Computed values

LAK on r2SCAN geometries run on amorphous InGaZnO4, O atom (bonded to 1 In, 1 Ga and 1 Zn; 2.84 Å from the defect) at an O vacancy (charge 0; the missing O was bonded to 2 In and 1 Ga; nearest metals In at 1.9 Å, In at 1.9 Å, Ga at 3.0 Å, In at 3.1 Å and Ga at 3.5 Å) (remark: such values missed their lab check; a learned potential made the glass) finished: C_Q (e²qQ/h) of ¹⁷O = 4.63 MHz